Calculated properties

| formula | space group | case | method | remark | result |
|---|---|---|---|---|---|
| Lu2O2(O2) | C2/m | Lu vacancy | r2SCAN with HSE06 band edges | further charges may be stable | charge-state transition level (−2/−3) referenced to the VBM 2.34 eV; charge-state transition level (−2/−3) under the CBM 3.58 eV |
| Sr(OH)2 | Pnma | Cl on O's site | DD-RSH-CAM | - | charge-state transition level (+1/−1) referenced to the VBM 6.24 eV; charge-state transition level (+1/−1) under the CBM 2.31 eV |
| YPSe3S | P-1, no. 2 | S-site vacancy (VS) | r2SCAN+rVV10 with HSE06 band edges | further charges may be stable | charge-state transition level (+1/0) referenced to the VBM 0.78 eV; donor ionization energy (+1/0) 1.37 eV |
| CdSiAsP | I212121, no. 24 | Cd-site vacancy (VCd) | DFT-HSE06 | - | charge-state transition level (+2/0) referenced to the VBM 0.03 eV; charge-state transition level (+2/0) under the CBM 1.81 eV; charge-state transition level (0/−2) referenced to the VBM 0.34 eV; charge-state transition level (0/−2) under the CBM 1.51 eV |
| alpha-Al2O3 | R-3c, no. 167 | C–N complex (CAl–NO) | DFT-r2SCAN | - | charge-state transition level (0/−2) referenced to the VBM 4.50 eV; charge-state transition level (−2/−3) referenced to the VBM 6.44 eV |
| Mo2Zn3O9 | P21/m, no. 11 | N incorporated on the O sublattice (NO), Wyckoff position 2e at (0.34, 0.25, 0.74) | DFT-HSE06 | - | acceptor ionization energy (0/−1) 1.51 eV; charge-state transition level (0/−1) under the CBM 2.98 eV |
| Ta2O9Te2 | P21/c, no. 14 | O-site vacancy (VO), Wyckoff position 4e at (0.28, 0.07, 0.91) | r2SCAN with HSE06 band edges | further charges may be stable | charge-state transition level (+2/0) referenced to the VBM 2.76 eV; charge-state transition level (+2/0) under the CBM 1.92 eV |
| Na2Sb4O7 | C2/c, no. 15 | H in an interstitial position (H_i) | DD-RSH-CAM | - | charge-state transition level (+1/−1) referenced to the VBM 3.66 eV; charge-state transition level (+1/−1) under the CBM 1.54 eV |
| ordered Hf0.5Zr0.5O2 | Pc, no. 7 | Al–Ta complex (AlHf–TaHf), long-range-ordered alloy | DFT-HSE06 | - | charge-state transition level (+1/0) referenced to the VBM 0.90 eV; donor ionization energy (+1/0) 4.69 eV; acceptor ionization energy (0/−1) 4.94 eV; charge-state transition level (0/−1) under the CBM 0.65 eV; charge-state transition level (−1/−2) referenced to the VBM 5.20 eV; charge-state transition level (−1/−2) under the CBM 0.39 eV |
| Bi2AgSe3Cl | P21/m, no. 11 | Sr incorporated on the Ag sublattice (SrAg) | DFT-HSE06 | - | charge-state transition level (+1/0) referenced to the VBM 1.10 eV; donor ionization energy (+1/0) 0.00 eV |
| Zn2MgTe3 | Cc, no. 9 | Zn antisite on the Te site (ZnTe), Wyckoff position 4a (0.37, 0.24, 0.63) | DFT-HSE06 | - | charge-state transition level (+2/+1) referenced to the VBM 1.05 eV; charge-state transition level (+2/+1) under the CBM 1.54 eV; charge-state transition level (+1/0) referenced to the VBM 1.07 eV; donor ionization energy (+1/0) 1.51 eV; acceptor ionization energy (0/−1) 1.75 eV; charge-state transition level (0/−1) under the CBM 0.83 eV |
| monoclinic HfO2 | - | Lu–Sc complex (LuHf–ScHf) | DFT-HSE06 | the host may rearrange around Lu_Hf–Sc_Hf(+1) | charge-state transition level (+1/0) referenced to the VBM 0.49 eV; donor ionization energy (+1/0) 5.19 eV |
| ordered Mg0.8Hg0.2S | R3m, no. 160 | Hg-site vacancy (VHg) | DFT-HSE06 | further charges may be stable | charge-state transition level (+2/0) referenced to the VBM 0.42 eV; charge-state transition level (+2/0) under the CBM 1.86 eV; charge-state transition level (0/−2) referenced to the VBM 1.14 eV; charge-state transition level (0/−2) under the CBM 1.15 eV |
| Tb2BaS4 | Pnma, no. 62 | H in an interstitial position (H_i) | r2SCAN+rVV10 with HSE06 band edges | 4f levels left out | charge-state transition level (+1/−1) referenced to the VBM 1.87 eV; charge-state transition level (+1/−1) under the CBM 0.71 eV |
| InSbSe | Cm, no. 8 | Sb-site vacancy (VSb), Wyckoff position 2a (0.68, 0, 0.56) | DFT-HSE06 | - | charge-state transition level (+1/0) referenced to the VBM 0.18 eV; donor ionization energy (+1/0) 1.33 eV; acceptor ionization energy (0/−1) 1.00 eV; charge-state transition level (0/−1) under the CBM 0.52 eV |
| CaMg(AsO4)F | C2/c | S on F's site | r2SCAN with HSE06 band edges | further charges may be stable | charge-state transition level (+3/+1) referenced to the VBM 2.28 eV; charge-state transition level (+3/+1) under the CBM 4.04 eV; charge-state transition level (+1/0) referenced to the VBM 2.95 eV; donor ionization energy (+1/0) 3.37 eV; acceptor ionization energy (0/−1) 3.97 eV; charge-state transition level (0/−1) under the CBM 2.34 eV |
| Au3Y3Sb4 | I-43d, no. 220 | Sn incorporated on the Sb sublattice (SnSb) | r2SCAN with HSE06 band edges | further charges may be stable | charge-state transition level (+2/0) referenced to the VBM 0.17 eV; charge-state transition level (+2/0) under the CBM 0.80 eV; acceptor ionization energy (0/−1) 0.19 eV; charge-state transition level (0/−1) under the CBM 0.78 eV |
| half-Heusler CoHfSb | - | O incorporated on the Sb sublattice (OSb) | r2SCAN with HSE06 band edges | further charges may be stable | acceptor ionization energy (0/−1) 0.68 eV; charge-state transition level (0/−1) under the CBM 0.80 eV; charge-state transition level (−1/−2) referenced to the VBM 0.99 eV; charge-state transition level (−1/−2) under the CBM 0.48 eV; charge-state transition level (−2/−3) referenced to the VBM 1.20 eV; charge-state transition level (−2/−3) under the CBM 0.28 eV |
| BiY3O3 | C2/m, no. 12 | Cl incorporated on the O sublattice (ClO), Wyckoff position 4i (0.06, 0, 0.19) | r2SCAN with HSE06 band edges | - | charge-state transition level (+1/0) referenced to the VBM 0.19 eV; donor ionization energy (+1/0) 0.52 eV; acceptor ionization energy (0/−1) 0.32 eV; charge-state transition level (0/−1) under the CBM 0.39 eV |
| Zr7Ba2O16 | R-3, no. 148 | H in an interstitial position (H_i) | DFT-HSE06 | - | charge-state transition level (+1/−1) referenced to the VBM 4.00 eV; charge-state transition level (+1/−1) under the CBM 1.43 eV |
| CuYSe2 | P2/m, no. 10 | Y antisite on the Cu site (YCu) | DFT-HSE06 | further charges may be stable | charge-state transition level (+2/+1) referenced to the VBM 1.40 eV; charge-state transition level (+2/+1) under the CBM 0.21 eV |
| Sr2(NO3)(OH)3 | P-62m | interstitial O | r2SCAN with HSE06 band edges | - | charge-state transition level (+1/0) referenced to the VBM 1.06 eV; donor ionization energy (+1/0) 3.68 eV; charge-state transition level (0/−2) referenced to the VBM 3.46 eV; charge-state transition level (0/−2) under the CBM 1.29 eV |
| Cu2SrGeS4 | P3221, no. 154 | N incorporated on the S sublattice (NS), 6c lattice site at (0.1, 0.77, 0.5) in reduced coordinates | DD-RSH-CAM | - | acceptor ionization energy (0/−1) 1.30 eV; charge-state transition level (0/−1) under the CBM 1.73 eV |
| Ti3Y4GeO14 | R-3m, no. 166 | H in an interstitial position (H_i) | r2SCAN with HSE06 band edges | - | charge-state transition level (+1/−1) referenced to the VBM 3.51 eV; charge-state transition level (+1/−1) under the CBM 0.98 eV |